Calculated properties

Formula; Space group; Method; Excess of the minimum direct energy gap over Eg as predicted by the optimally tuned hybrid [eV]; Tuned SR EXX fraction [%]; Spread Ω of the Wannier function used in the optimal tuning [Å²]
anatase TiO2; I41/amd; an optimally tuned hybrid (PBE-based); 0.34; 20.7; 1.12